Simulation summary

According to CCSD(T)//ωB97X-D3(BJ), gaseous W(OMe)3 (name: trimethoxotungsten) (remark: not checked against measurements) has a vertical ionization energy of 6.27 eV, an adiabatic ionization energy of 5.35 eV, an adiabatic electron affinity of 0.34 eV and an anion vertical detachment energy of 0.69 eV.

At the r²SCAN+rVV10 level, perovskite SrZrO3 with 2 Sc for Zr and 1 O vacancy in 8 formula units (lowest arrangement found, stress-free, space group Pm) (remark: not checked against measurements) shows a mean bond length of Sr of 2.670 Å, a shortest bond of Sr of 2.486 Å, an effective coordination number of Sr of 7.5, a largest displacement of Sr from its ideal site of 0.21 Å, a mean bond length of Zr of 2.096 Å and a shortest bond of Zr of 2.074 Å.

According to LAK on r²SCAN geometries, an O atom (bonded to 1 In and 2 Zn; 3.53 Å from the defect) at interstitial H (charge -1; as a hydroxyl; nearest metals Zn at 2.5 Å, Zn at 2.6 Å, Ga at 2.6 Å, Zn at 2.7 Å and Zn at 3.0 Å) in amorphous oxide with a metal composition of In:Ga:Zn = 5:1:6 (remark: such values missed their lab check; a learned potential made the glass; it may ionize in a larger cell; metals trap two of the electrons, and in HSE06 such forms are almost never as stable as charge +1; includes a lasting rearrangement of the glass) has a quadrupole coupling C_Q of ¹⁷O of 4.49 MHz.

According to r²SCAN+rVV10, the band of the Si-H stretch of SiH bonded to three Si (4 modes per cell) at the reacting site after the step Si-H* + MoOCl4 → Si-MoOCl3* + HCl on H–Si(100)(2×1) with one Si–H bond per dimer atom (simulation cell of 1.2 nm²) (remark: not checked against measurements; the product may have lower forms) has an infrared intensity (per cell, field normal to the surface) of 2.5 km/mol.

According to DD-RSH-CAM, Mo in an interstitial position in ordered Ga₀.₅Al₀.₅Sb [P4̄m2] (atomically ordered alloy) (remark: a lower state may be missing; spin-orbit coupling matters here, and is left out; less sure for a partly filled d or f shell; a charge may not be stable; this method missed its lab check) has a transition level above valence band (+2/+1) of 0.10 eV and a transition level below conduction band (+2/+1) of 1.06 eV.

According to HSE06 hybrid DFT, Ni on the Mg site in ordered Mg₀.₂₅Zn₀.₇₅Se [P4̄3m] (atomically ordered alloy) (remark: this method missed its lab check) has a highest stable charge of 0.00 e and a lowest stable charge of -1 e.

At the binary-encounter-Bethe (BEB) theory on G0W0 levels//ωB97X-D3(BJ) level, gaseous SeH(NHtBu) (name: (tert-butylamido)hydridoselenium) (remark: not checked against measurements) shows a total electron-impact ionization cross section at 70 eV of 19.0 Å², a total electron-impact ionization cross section at 100 eV of 18.3 Å², a total electron-impact ionization cross section at 200 eV of 14.2 Å², a total electron-impact ionization cross section at 500 eV of 8.17 Å² and a total electron-impact ionization cross section at 1000 eV of 4.91 Å².

At the DFT (PBEsol) level, randomly distributed Si_Co substitutional defects in Co₂Si [Pnma] (3.1 per 100 lattice sites, i.e. 5% of the Co sublattice, ferromagnetic initialization) (remark: any ferromagnetism of this host is weak, and may not be real) shows a mean size of an atom's magnetic moment of 0.14 μB and a largest size of an atom's magnetic moment of 0.48 μB.

At the transition-state theory on r²SCAN+rVV10 level, the reaction Si-CH3 + CH3OH → Si-OCH3 + CH4 of one molecule with one Si-CH3 bond in porous OSG low-k dielectric (SiCOH) with Si:CH3 = 3:2 (represented by Si₂₇C₁₈O₄₅H₅₄) (scission of a representative 1.84 Å bond, with 3 O and 1 C around the attacked silicon and 3 H and 1 Si around the leaving carbon, whose other bonds lie 109°, 111° and 112° from it) (remark: not checked against measurements; the glass is a bond-switching model; no tunnelling or back reaction) shows a log10 of the prefactor in s⁻¹ (including the zero-point term, 900 °C) of 11.5.

According to r²SCAN on r²SCAN+rVV10 geometries, a Cl atom (in Cl5H5HfN3Si2; bonded to Si; Cl-Si 2.35 Å) of the adsorbed product of the step Hf-N-H* + Si2Cl6 → Hf-N-Si(SiCl3)Cl2* + HCl (earlier: HfCl4 binds at N-H and loses Cl as HCl, then NH3 replaces the grafted group's Cl with NH2, releasing HCl (three times); SiCl3 = trichlorosilyl) on (0001) surface of β-Si₃N₄ with NH₂ and NH coverages of 6.0 and 6.0 nm⁻² (coverage 0.67 × 10¹⁴ cm⁻²) (remark: the product may have lower forms) has a Bader charge of Cl (ground state) of -0.76 e, a Bader charge of Cl (with the core hole, counting its charge) of -0.01 e and an adsorbate's gain of Bader electrons with the core hole (which overstates the charge transfer) of 0.11.

According to rev-vdW-DF2, HCOOH on Ir(111) with 3.9 preadsorbed CO per nm² (A = 1.03 nm²) (remark: this method missed its lab check on clean surfaces) has an adsorption energy (negative if bound) of -0.67 eV and a change in adsorption energy from the clean surface (positive if weaker) of 0.07 eV.

At the r2SCAN meta-GGA level, Sb:MgZnO₂ (Pmc2₁) at [Sb] = 6.6×10²⁰ cm⁻³, i.e. 3.12% of the Mg sites (periodically doped ordered alloy, neutral impurities, r2SCAN cell parameters from before doping, excluding SOC) (remark: not checked against measurements) shows a mean energy of the Sb p level in the conduction band (above the valence band edge) of 4.14 eV, a bottom of the Sb p level in the conduction band (above the valence band edge) of 3.85 eV, a top of the Sb p level in the conduction band (above the valence band edge) of 4.73 eV, a filling of the Sb p level in the conduction band of 0.0 % and a share on Sb of the Sb p level in the conduction band of 33 %.

According to DD-PBE0 on HSE06 geometries, B on C's site next to B on C's site in 3C-SiC [F-43m] (3C polytype, charge -1, spin 1/2, about C2v symmetry, nucleus: C with 4 Si at 1.88 to 1.89 Å, 6.19 Å from the atom with the most spin, mean of 2 alike) has an isotropic ¹³C hyperfine coupling a of 1.90 MHz, an axial ¹³C hyperfine coupling b (A∥ = a + 2b) of 1.30 MHz and a net spin on the atom (in its Voronoi cell) of 0.011 electrons.

According to ωB97M(2) with measured sublimation enthalpies and rev-vdW-DF2's formation energy of the solid, the net reaction TiBr₄(g) + 2SiHCl₃(g) + 4H₂(g) = TiSi₂(s) + 4HBr(g) + 6HCl(g) (remark: the same calculation in ωB97M-V missed its lab check) has a reaction enthalpy at 298 K of 7.10 eV.

At the HSE06 on r²SCAN geometries level, an O atom (bonded to 1 In and 3 Zn; 3.84 Å from the defect) at two interstitial H from a split H2 (charge 0; as one H on metal and a hydroxyl; the metals nearest to either H are Zn at 1.6 Å, Zn at 2.3 Å, Zn at 2.4 Å, Zn at 2.4 Å and Zn at 2.6 Å) in amorphous In-Zn oxide (In:Zn = 1:3) (remark: such values missed their lab check; a learned potential made the glass) shows a quadrupole coupling C_Q of ¹⁷O of 2.10 MHz.

According to HSE06 hybrid DFT, F on the P site in ordered Ga₀.₇₅Al₀.₂₅P [P4̄3m] (atomically ordered alloy) has a highest stable charge of 2 e.